Calculated properties

## Sr2RhCu3 (Fmmm)
DFT (r2SCAN) results
plasma frequency ωp: 3.82 eV
rms band velocity at the Fermi level: 5.49 ×10⁵ m/s
ρ0λ product: 19.5 ×10⁻¹⁶ Ω m²
min. plasma freq.: 3.19 eV
maximum plasma frequency: 4.20 eV
resistivity scaling figure of merit ρλ for the best axis: 15.4 ×10⁻¹⁶ Ω m²

## monoclinic Sr2RhCu6Zn (#12)
DFT (r2SCAN) results
plasma frequency ωp: 3.33 eV
rms band velocity at the Fermi level: 4.55 ×10⁵ m/s
ρ0λ product: 22.6 ×10⁻¹⁶ Ω m²
min. plasma freq.: 2.43 eV
maximum plasma frequency: 3.74 eV
resistivity scaling figure of merit ρλ for the best axis: 18.7 ×10⁻¹⁶ Ω m²